Simulation summary

crystal; symmetry; functional; remark; ΔE relative to Aem2 [meV per atom]
defect chalcopyrite zinc indium selenide; -; r2SCAN; -; -10.76
GaAl; #166; PBE; doubtful; -26.2